Q: What does GGA-PBEsol give for HfWTi2O8 [Imm2]?
A: The volume is 11 Å^3/atom.

Q: What does GGA-PBE give for L10 NiPt (remark: without LO-TO splitting)?
A: The highest phonon wavenumber at q = 0 (without LO–TO splitting) is 231 cm^-1.

Experiment gives unstrained Co0.4989Al0.4989 (alloy, B2, Pm-3m) a density of 6000 kg/m³ (polycrystal).
Q: What does GGA-PBE give for CoAl [R-3m] (+1% (0001) biaxial strain)?
A: The unit-cell edge length a is 2.737 Å, the c lattice constant is 24.39 Å, the mass per unit volume is 5.411 g/cm³, the mean nearest-neighbour (NN) spacing is 2.472 Å, the d_min(Al–first shell) is 2.504 Å and the longest Al–neighbour distance in the first coordination sphere is 2.860 Å.

Q: What does rigid-ion Morse (force field) give for Mg2ZrTiO6 [P4/mmm]?
A: The volume is 13 Å^3/atom.

Q: What does revTPSS give for ordered W0.5Mo0.5O3 [P21/m] (P21/m ordering, 33% unlike pairs) (remark: doubtful: it includes the strain energy of another functional's geometry)?
A: The ΔEf is -1.9 eV/atom.

Q: What does SevenNet-l3i5 (machine-learned potential) give for CuWMoAl [F-43m]?
A: The volume is 15 Å^3/atom.

Q: What does GGA-PBE give for CoBC [P-6m2] (under 1.5 GPa pressure)?
A: The unit-cell edge length a is 2.733 Å, the c lattice constant is 3.568 Å, the mass per unit volume is 5.883 g/cm³, the mean nearest-neighbour (NN) spacing is 1.846 Å, the d_min(Co–first shell) is 2.382 Å and the longest Co–neighbour distance in the first coordination sphere is 2.382 Å.

Q: What does MACE-MPA-0 (machine-learned potential) give for YNb [Cm] (uniaxial strain ∥ [100]: -2%) (remark: doubtful: it relaxed to a cell whose proportions differ from the given one's by over 8%)?
A: The strain energy per atom is 1.818 meV/atom and the uniaxial stress (tension positive) is -1.222 GPa.

Q: What does r²SCAN give for ordered Si0.5Ge0.25Sn0.25 [R3m] (uniaxial strain ∥ [1-100]: +0.8%)?
A: The strain energy per atom is 0.566 meV/atom and the uniaxial stress (tension positive) is 0.996 GPa.

Task: estimate the GGA-PBEsol result for CsAg3S2 [C2/m] (remark: without LO-TO splitting).
Answer: highest phonon wavenumber at q = 0 (without LO–TO splitting) 279 cm^-1

Task: estimate the GGA-PBE result for CaPbPt3O8 [R3m] (remark: doubtful).
Answer: hole effective mass (harmonic mean over directions) 1.510 m₀

Q: What does PBE+U give for LaCrTeO6 [P-31c]?
A: The ΔEf is -2.6 eV/atom.

Task: estimate the GGA-PBE result for GdSeS [P4/nmm] (+1.12% shear strain between [100] and [001]) (remark: doubtful).
Answer: density of states within about 0.2 eV of the Fermi energy 0.350 states/eV per atom and spin polarization P close to the Fermi level -50.66 %

Task: estimate the r²SCAN result for GaB4P4As [R3m].
Answer: wavenumber of the lowest-lying optical phonon at the Brillouin zone centre (negative if imaginary) 87.89 cm^-1

Q: What does rigid-ion Morse (force field) give for ZnSnO3 [R32] (-2.4% (0001) biaxial strain)?
A: The volume is 11 Å^3/atom.

Task: estimate the GGA-PBEsol result for ordered Mg0.8Zn0.2O [R-3m] (uniaxial strain ∥ [0001]: -1%).
Answer: theoretical band gap 3.4 eV

Task: estimate the PBE+D3(BJ) result for ordered W0.5Mo0.5O2 [Cm] (under 1 GPa pressure).
Answer: theoretical direct gap Eg,dir 1.347 eV

Q: What does LDA give for MgSiAs2 [Pna21]?
A: The hole effective mass (harmonic mean over directions) is 0.288 m₀.

Q: What does GGA-PBE give for Fe6TeSe5 [R3] (remark: doubtful: the gap is so narrow that the bands may be crossed or inverted)?
A: The theoretical band gap is 0.1 eV.

Task: estimate the MACE-MPA-0 (machine-learned potential) result for Ba2ZrSnO6 [P4/mmm].
Answer: c44 77.29 GPa

Task: estimate the LDA result for Co3Ni3Sn4S4 [Cm] (+1.6% biaxial strain in the (001) plane).
Answer: density of states within about 0.4 eV of the Fermi energy 0.657 states/eV per atom

Task: estimate the GGA-PBE result for Cr2Ni3Zn [P4/mmm] (remark: doubtful).
Answer: largest single-site spin moment (m_max) 0.000 μ_B

Experiment gives Fe (bct, I4/mmm) a saturation moment per atom of 2.2 μB (40 K, 0.8 nm film on MgO(001), Au capped, polarised neutron reflection).
Task: estimate the r²SCAN result for Fe [I4/mmm] (uniaxial strain ∥ [001]: +2.4%).
Answer: total magnetic moment per atom 0.0 μB per atom

Q: What does GGA-PBE give for PbGe2Te3 [P-3m1] (+0.5% (0001) biaxial strain)?
A: The unit-cell edge length a is 4.375 Å, the c lattice constant is 10.79 Å, the mass per unit volume is 6.828 g/cm³, the mean nearest-neighbour (NN) spacing is 3.063 Å, the d_min(Ge–first shell) is 3.022 Å and the longest Ge–neighbour distance in the first coordination sphere is 3.032 Å.